DFT results

## Ca3Pd2As4 (C2/m)
GGA-PBEsol results
remark: doubtful
DOS within ~0.4 eV of EF: 0.334 states/eV per atom

## cubic MgHfPtPd intermetallic (F-43m, No. 216), neutral Pt antisite on the Mg site (Pt(Mg)), 32 atoms per supercell
DFT-LDA results
DOS within ~0.4 eV of EF: 0.552 states/eV per atom

## tetragonal NiOS (P4/nmm, No. 129)
AM05 results
DOS within ~0.4 eV of EF: 0.845 states/eV per atom

## cubic Ag4SnBi intermetallic (F-43m, No. 216), substitutional In impurity at the Bi site (In(Bi)), 1 in every 4 substituted
r²SCAN+SOC results
DOS within ~0.4 eV of EF: 0.327 states/eV per atom

## hexagonal Sr5As3 (strontium arsenide) (P63/mcm, No. 193), substitutional Zr impurity at the Sr site (Zr(Sr)) (14-fold site), 1 in every 30 substituted
rev-vdW-DF2 results
DOS within ~0.4 eV of EF: 0.373 states/eV per atom

## Ta7Ni6 (R-3m), W substituting for Ta (15-fold site), 1 in 28
GGA-PBEsol results
DOS within ~0.4 eV of EF: 0.921 states/eV per atom

## Y2Ni4ZnAs3 (P-4m2)
HSE06 hybrid DFT results
DOS within ~0.4 eV of EF: 0.366 states/eV per atom

## tetragonal Pd6AgSb (palladium silver antimonide) (P4/mmm, No. 123)
GGA-PBEsol results
DOS within ~0.4 eV of EF: 0.793 states/eV per atom

## trigonal VMo2CrN4 (vanadium molybdenum chromium nitride) (P3m1, No. 156)
HSE06 hybrid DFT results
DOS within ~0.4 eV of EF: 0.287 states/eV per atom

## tetragonal RuIn2 intermetallic (P4/mmm, No. 123), substitutional Cd impurity at the In site (Cd(In)), 1 in every 16 substituted
vdW-DF3-opt2 results
DOS within ~0.4 eV of EF: 0.484 states/eV per atom

## tetragonal CaMg8Rh4 intermetallic (I4/mmm, No. 139)
GGA-PBEsol results
remark: doubtful: the average over energy may be far from the value at the Fermi level itself, and can even change the other way
DOS within ~0.4 eV of EF: 0.525 states/eV per atom

## InAlS2 (I4/mcm), neutral Al interstitial, 32-atom cell
HSE06 hybrid DFT results
DOS within ~0.4 eV of EF: 0.079 states/eV per atom